Simulation summary

| compound | space group | functional | ΔHf [eV atom⁻¹] |
|---|---|---|---|
| BaCd2S3 | Immm | PET-OMat-S (machine-learned potential) | -0.97 |